Simulation summary

According to revPBE, a (11-20)-oriented LuO3Y surface in P3m1, trigonal (t_film = 3.6 Å) has an ionization energy of 4.3 eV.
According to HSE06 hybrid DFT, a (100)-oriented Ga3In2Sb5 surface in Imm2, orthorhombic (t_film = 4.4 Å) has an ionization energy of 5.3 eV.
According to PBE0@PBE, an atomically thin sheet of BiS3Sb in R3m, rhombohedral (number of layers: 2) (remark: doubtful) has an ionization energy of 6.4 eV.
According to r2SCAN+rVV10, an atomically thin sheet of chromium(III) oxychloride (CrOCl) in Pmmn, orthorhombic (number of layers: 3) has an ionization energy of 6.4 eV.
According to r2SCAN meta-GGA, a (100)-oriented GeO4Si surface in Cmmm, orthorhombic (t_film = 9.2 Å) has an ionization energy of 8.2 eV.
According to DFT (PBE), a (110)-oriented CrF6KRb2 surface in Fm-3m, cubic (t_film = 9.5 Å) has an ionization energy of 4.1 eV.
At the DFT-LDA level, a (110)-oriented Al2N3Y surface in Cmc2_1, orthorhombic (t_film = 15.0 Å) shows an ionization energy of 4.1 eV.
According to r2SCAN+D3(BJ), an atomically thin sheet of tolbachite (copper(II) chloride) (number of layers: 3) has an ionization energy of 7.1 eV.
At the DFT (PBE) level, a (110)-oriented Ga2N5Sc3 surface in I4/mmm, tetragonal (t_film = 4.4 Å) shows an ionization energy of 3.6 eV.
At the DFT (PBE) level, a sheet of W2MoS5Se in Cm (2 layers) (remark: doubtful) shows an ionization energy of 5.4 eV.
According to PBE0@PBE, the (010) facet of aluminum tantalate (AlTaO4) in Pbcn, orthorhombic (t_film = 17.1 Å) has an ionization energy of 8.6 eV.
According to DFT (PBEsol), a (101)-oriented tetragonal thallium indium diselenide surface in I4/mcm, tetragonal (t_film = 10.4 Å) has an ionization energy of 4.8 eV.
At the DFT-LDA level, a (010)-oriented AgHfRbTe3 surface in P2_1/m, monoclinic (t_film = 4.2 Å) shows an ionization energy of 5.3 eV.
According to r2SCAN+D3(BJ), the (11-20) surface of LiCuClBr in P3m1 (11.6 Å film) has an ionization energy of 5.5 eV.
At the DFT (PBE) level, the (11-20) facet of indium nitride (InN) (t_film = 5.4 Å) shows an ionization energy of 5.2 eV.
At the DFT (PBEsol) level, a (11-20)-oriented GaO4TlZn surface in R3m, rhombohedral (t_film = 6.8 Å) shows an ionization energy of 6.0 eV.
According to HSE06@PBE, an atomically thin sheet of indium monotelluride (InTe) in R3m, rhombohedral (number of layers: 3) (remark: doubtful) has an ionization energy of 5.1 eV.
According to HSE06+D4, the (101) facet of zinc thiogallate (ZnGa2S4) in I-42m, tetragonal (t_film = 13.9 Å) has an ionization energy of 7.0 eV.
Measurements on InSb (F-43m) find an ionisation energy of 4.77 eV (photothreshold). At the DFT (PBEsol) level, the (10-10) surface of wurtzite InSb in P63mc (4.0 Å film) shows an ionization energy of 4.9 eV.
At the DFT (PBEsol) level, a (010)-oriented N2OTi2 surface in Cmc2_1, orthorhombic (t_film = 6.0 Å) shows an ionization energy of 4.8 eV.
At the r2SCAN meta-GGA level, a (11-20)-oriented SeSn2Te surface in R-3m, rhombohedral (t_film = 8.7 Å) shows an ionization energy of 4.6 eV.
At the HSE06@PBE level, a (100)-oriented perovskite barium zirconium sulfide surface (t_film = 7.1 Å) shows an ionization energy of 6.7 eV.
According to r2SCAN meta-GGA, a (11-20)-oriented AsGaILi surface in R3m, rhombohedral (t_film = 8.3 Å) has an ionization energy of 5.3 eV.
At the DFT (PBE) level, a (10-10)-oriented SiSn surface in P6_3mc, hexagonal (slab thickness 11.1 Å, H-passivated) shows an ionization energy of 4.5 eV.